r2SCAN+SOC run on Mo5Ge3 in I4/mcm, -1.5% uniaxial strain along [001] finished: electronic DOS in a window of about ±0.4 eV centered on the Fermi energy = 0.616 states/eV per atom
PET-OMat-S (machine-learned potential) run on Mo₃Cr₂ in P4/mmm, no. 123 finished: C44 = 85.02 GPa, polycrystalline Poisson's ratio ν (Hill average) = 0.308, longitudinal wave velocity of the polycrystalline aggregate = 6.377 km s⁻¹, shear sound speed (polycrystalline) = 3.361 km s⁻¹, elastic Debye temperature θD = 462.5 K